First-principles data

- hydroxylated α-cristobalite SiO₂(101) with 4.9 single silanols per nm², reaction O-Mn(EtCp)* + NH3 → O-Mn(NH2)* + EtCpH (co-reactant's ligand exchange; following O-H* + Mn(EtCp)2 → O-Mn(EtCp)* + EtCpH; the grafted Mn is bonded to one O and one OH of the surface), 1.63 nm² surface cell: transition-state theory on r2SCAN+rVV10 (remark: this method missed its lab check on barriers; a lower path may exist) common logarithm of the barrier-crossing frequency per free site, in s⁻¹, from the gas at 1 Torr and 200 °C -1.7, common logarithm of the barrier-crossing frequency per free site, in s⁻¹, from the gas at 1 Torr and 300 °C -1.1, common logarithm of the barrier-crossing frequency per free site, in s⁻¹, from the gas at 1 Torr and 400 °C -0.6, base-10 logarithm of the rate constant (s⁻¹) at 100 °C, with the adsorbed state as the initial state -4.2, base-10 logarithm of the rate constant (s⁻¹) at 200 °C, with the adsorbed state as the initial state -0.7, base-10 logarithm of the rate constant (s⁻¹) at 300 °C, with the adsorbed state as the initial state 1.5